Simulation summary

Ba$_{3}$O$_{3}$Pb$_{2}$ (space group P4/nmm, tetragonal) by r2SCAN+rVV10 => theoretical density 7.77 g/cm^3, energy above the convex hull of competing phases 20 meV atom⁻¹, atomization energy per atom 4.78 eV/atom, electronic density of states at the Fermi level N(E$_{F}$) 0.15 per eV per atom
AcAg$_{16}$Al$_{7}$Ga$_{8}$Se$_{32}$ (space group P$\bar{4}$, tetragonal) by HSEsol => E$_{f}$ -0.7 eV/atom
K2Hf4Zr2C3O6 (space group C2/m), (001) surface, slab: large by RPBE => DFT-RPBE CO adsorption energy -0.24 eV
H$_{2}$Mg$_{3}$Mo$_{2}$N$_{8}$W$_{2}$ (space group P$\bar{3}$m1, trigonal) by r2SCAN+rVV10 => atomic volume 9 A^3/atom